Calculated properties

Crystal  System  Functional  Remark  Result
near-interface N_O in an a-SiO2/a-InGaZnO4 stack  site in the amorphous InGaZnO4 film, 6.5 Å off interface 1, bonds to 1 gallium, 1 indium and 1 zinc  DFT-r2SCAN  one site in one model; shallow levels aren't counted; includes a wider rearrangement of the stack; a lower state of another sort isn't counted; a more oxidized form may be more stable  stable charge state at the a-InGaZnO4 VBM 5 e; q at E_F = E_CBM of amorphous InGaZnO4 -1 e
an O vacancy with added N near the interface of amorphous Al2O3 on amorphous InGaZnO4  2.0 Å into the amorphous Al2O3 from interface 1  HISS  one site in one model; shallow levels aren't counted; the defect moves or rebonds away from this site; includes a wider rearrangement of the stack; a more oxidized form may be more stable  stable charge state at the a-InGaZnO4 VBM 5 e